{"formula": "triclinic BiZrO4", "sg": "P-1", "xc": "HSE06", "calculated electronic band gap [eV]": 2.26}
{"formula": "trigonal Ge2Te3", "sg": "P-31m", "xc": "HSE06", "calculated electronic band gap [eV]": 0.00}
{"formula": "orthorhombic SrErAgSe3", "sg": "Cmcm", "xc": "r2SCAN+rVV10", "remark": "4f levels left out", "calculated electronic band gap [eV]": 1.71}
{"formula": "hexagonal BaZrO3", "sg": "P63/mmc", "xc": "HSE06", "calculated electronic band gap [eV]": 4.64, "experimental value": "BaZrO3 (cubic perovskite, Pm-3m): band gap = 5.3 eV"}
{"formula": "rhombohedral Cs6OCl4", "sg": "R-3c", "xc": "HSE06", "calculated electronic band gap [eV]": 3.25}
{"formula": "InGa7(BF4)8", "sg": "I-42m", "xc": "HSE06", "calculated electronic band gap [eV]": 5.48}
{"formula": "Ni7AlS16", "sg": "R-3", "xc": "HSE06", "calculated electronic band gap [eV]": 0.80}
{"formula": "orthorhombic Ge2Te2S", "sg": "Cmc21", "xc": "HSE06", "calculated electronic band gap [eV]": 0.00}
{"formula": "triclinic Ba4LuAu7F32", "sg": "P1", "xc": "HSE06", "calculated electronic band gap [eV]": 4.40}
{"formula": "monoclinic Sr3TeO6", "sg": "P21/c", "xc": "HSE06", "calculated electronic band gap [eV]": 5.23}
{"formula": "orthorhombic Hg2SiO4", "sg": "Pnma", "xc": "r2SCAN", "calculated electronic band gap [eV]": 0.79}
{"formula": "orthorhombic YAsS", "sg": "Pnma", "xc": "r2SCAN+rVV10", "calculated electronic band gap [eV]": 0.00}
{"formula": "monoclinic Ag8PdIn7Te8Se8", "sg": "C2", "xc": "HSE06", "calculated electronic band gap [eV]": 0.28}
{"formula": "apatite-type Ba5Re3O15I", "xc": "HSE06", "calculated electronic band gap [eV]": 2.94}
{"formula": "trigonal Bi2Mg4O9", "sg": "P-3c1", "case": "start: r²SCAN", "xc": "GW (G0W0@r2SCAN)", "calculated electronic band gap [eV]": 3.58}
{"formula": "wurtzite AlN", "sg": "P63mc", "xc": "HSE06+D3", "calculated electronic band gap [eV]": 5.83, "experimental value": "band gap = 6.02 eV (wurtzite, 298 K)"}
{"formula": "orthorhombic CdTi2O5", "sg": "Cmcm", "xc": "r2SCAN", "calculated electronic band gap [eV]": 3.03}
{"formula": "Bi2MgO5", "sg": "Pbca", "xc": "G0W0 with spin-orbit coupling", "calculated electronic band gap [eV]": 2.01}
{"formula": "rhombohedral GaSiTe", "sg": "R-3m", "xc": "r2SCAN", "calculated electronic band gap [eV]": 1.02}
{"formula": "Zn3Se2S", "sg": "Cc", "xc": "G0W0 with spin-orbit coupling", "calculated electronic band gap [eV]": 2.86}
{"formula": "sulvanite-type Cu3NbTe4", "xc": "HSE06", "calculated electronic band gap [eV]": 1.52}
{"formula": "LaCuTeS", "sg": "P21/c", "xc": "DD-r2SCANH with spin-orbit coupling", "calculated electronic band gap [eV]": 0.92}
{"formula": "hexagonal SrSi4O9", "sg": "P-6c2", "xc": "HSE06", "calculated electronic band gap [eV]": 6.28}
{"formula": "triclinic Li2Ca4Si4O13", "sg": "P-1", "xc": "r2SCAN", "calculated electronic band gap [eV]": 5.21}
{"formula": "tetragonal Sr16Y8Ta7VO48", "sg": "I4/m", "xc": "HSE06", "calculated electronic band gap [eV]": 3.60}
{"formula": "orthorhombic ZnGeAsP", "sg": "I212121", "case": "start: r²SCAN", "xc": "GW (G0W0@r2SCAN)", "calculated electronic band gap [eV]": 1.73}
{"formula": "monoclinic Ba2Zn(PO4)2", "sg": "P21/c", "xc": "HSE06", "calculated electronic band gap [eV]": 6.39}
{"formula": "triclinic Li8Mn4O11", "sg": "P1", "xc": "r2SCAN", "calculated electronic band gap [eV]": 1.85}
{"formula": "orthorhombic SrCaSn", "sg": "Pnma", "xc": "HSE06", "calculated electronic band gap [eV]": 0.67}
{"formula": "LaPr17Dy6O36", "sg": "P1", "xc": "HSE06", "remark": "4f levels left out", "calculated electronic band gap [eV]": 5.38}
{"formula": "trigonal Mg2Ga2Te5", "sg": "P-3m1", "xc": "HSE06", "calculated electronic band gap [eV]": 0.76}
{"formula": "cubic Dy3Au3P4", "sg": "I-43d", "xc": "HSE06", "remark": "4f levels left out", "calculated electronic band gap [eV]": 1.60}